We ran B2GP-PLYP-D3(BJ)//ωB97X-D3(BJ) on the gas-phase dissociative ionization e⁻ + SbCl2I → SbClI⁺ + Cl + 2 e⁻ (remark: not checked against measurements) and found that its thermochemical threshold E_th(0 K) is 11.21 eV.
We ran scalar-relativistic LDA on an isolated neutral Li–Ti atom pair (lowest-energy electronic solution found, vs. two non-interacting atoms) (remark: not checked against measurements) and found that its potential energy of interaction with the atoms 1.3 Å apart is 4.255 eV, its potential energy of interaction with the atoms 1.4 Å apart is 2.788 eV, its potential energy of interaction with the atoms 1.5 Å apart is 1.829 eV, its potential energy of interaction with the atoms 1.6 Å apart is 1.161 eV, its potential energy of interaction with the atoms 1.8 Å apart is 0.122 eV and its potential energy of interaction with the atoms 2 Å apart is -0.611 eV.
When an interstitial Au atom in bixbyite indium oxide (Δμ_i = 0 for all elements, relative to the elemental phases) is calculated with rev-vdW-DF2 with HSE06 band edges (remark: a lower state may be missing; not checked against measurements), the formation energy (E_F = E_g/2) is 3.23 eV and the energetically most favorable charge state, Fermi level halfway between VBM and CBM is 1 e.
We ran PBEsol ΔSCF on r2SCAN+rVV10 geometries on a Si atom (bonded to O and 3 C) of intact adsorbed SiMe3(OMe) on hydroxylated monoclinic HfO2(-111), with 2.3 terminal OH and 2.3 bridging OH per nm² (coverage 0.76 per nm²) (remark: its lab check passed, but had no case like this; at best metastable, as a reacted form is lower) and found that its Si 2p3/2 core-level binding energy (CLBE, from the surface's pre-adsorption vacuum level, aligned to one measured peak) is 106.48 eV.